Calculated properties

Calculations on Sc4Pt2Cu3 (P-3m1) with r2SCAN meta-GGA yield an elastic tensor component C11 of 177 GPa, an elastic tensor component C12 of 97.5 GPa, an elastic tensor component C13 of 72.5 GPa, an elastic tensor component C33 of 130 GPa, an elastic tensor component C44 of 16.7 GPa and an elastic tensor component C14 of -6.3 GPa.
With r²SCAN+rVV10, we obtain for LaYTe2 (lanthanum yttrium telluride) (#166) an elastic tensor component C11 of 97.3 GPa, an elastic tensor component C12 of 35.9 GPa, an elastic tensor component C13 of 59.5 GPa, an elastic tensor component C33 of 76.7 GPa, an elastic tensor component C44 of 53.2 GPa and an elastic tensor component C14 of 30.2 GPa.
Calculations on MgS (magnesium monosulfide) (#160) with r2SCAN meta-GGA yield an elastic tensor component C11 of 91.3 GPa, an elastic tensor component C12 of 49.2 GPa, an elastic tensor component C13 of 41.0 GPa, an elastic tensor component C33 of 93.4 GPa, an elastic tensor component C44 of 19.3 GPa and an elastic tensor component C14 of 3.5 GPa.
Calculations on TbPdAl intermetallic (#62) with r2SCAN meta-GGA yield an elastic tensor component C44 of 61.1 GPa, an elastic tensor component C55 of 22.9 GPa and an elastic tensor component C66 of 30.4 GPa.
Calculations on Ba2BiFeS5 (barium bismuth iron sulfide) (#62) with r²SCAN+rVV10 yield an elastic tensor component C11 of 75.6 GPa, an elastic tensor component C12 of 21.7 GPa, an elastic tensor component C13 of 15.7 GPa, an elastic tensor component C22 of 74.9 GPa, an elastic tensor component C23 of 35.5 GPa and an elastic tensor component C33 of 43.4 GPa.
Calculations on Ta3InC (tantalum indium carbide) (#63) with r2SCAN meta-GGA yield an elastic tensor component C44 of 68.4 GPa, an elastic tensor component C55 of 55.4 GPa and an elastic tensor component C66 of 121 GPa.
With r2SCAN meta-GGA, we obtain for Ag4In2Al intermetallic (#8) an elastic tensor component C44 of 20.3 GPa, an elastic tensor component C55 of 24.4 GPa, an elastic tensor component C66 of 7.5 GPa, an elastic tensor component C15 of -3.2 GPa, an elastic tensor component C25 of 4.1 GPa and an elastic tensor component C35 of 1.3 GPa.
With r²SCAN+U, we obtain for MgFe2NbO6 (P1) an elastic tensor component C24 of 7.8 GPa, an elastic tensor component C25 of 0.4 GPa, an elastic tensor component C26 of -0.2 GPa, an elastic tensor component C34 of 1.5 GPa, an elastic tensor component C35 of -10.7 GPa and an elastic tensor component C36 of 0.0 GPa.
Calculations on La3In3Al intermetallic (#12) with r2SCAN meta-GGA yield an elastic tensor component C46 of -0.3 GPa.
With r2SCAN meta-GGA, we obtain for ordered SrMg0.5Zn0.5Au (#72) an elastic tensor component C11 of 59.8 GPa, an elastic tensor component C12 of 38.8 GPa, an elastic tensor component C13 of 39.3 GPa, an elastic tensor component C22 of 57.0 GPa, an elastic tensor component C23 of 40.4 GPa and an elastic tensor component C33 of 56.9 GPa.
Calculations on CoFeTi4S8 (cobalt iron titanium sulfide) (#2) with r2SCAN meta-GGA yield an elastic tensor component C11 of 142 GPa, an elastic tensor component C12 of 41.7 GPa, an elastic tensor component C13 of 34.5 GPa, an elastic tensor component C22 of 141 GPa, an elastic tensor component C23 of 43.9 GPa and an elastic tensor component C33 of 154 GPa.
With r2SCAN meta-GGA, we obtain for IrSiTe (P21/c) an elastic tensor component C46 of -26.4 GPa.